O4RhZn2 (Imma), (211) slab
functional: r²SCAN
surface formation energy: 1.3 J m-2

hexagonal-diamond Ge, (20-21) slab
functional: r²SCAN
surface formation energy: 1.0 J m-2
experiment: Ge (Fd-3m): surface energy 1.06 J/m² ({111} implied)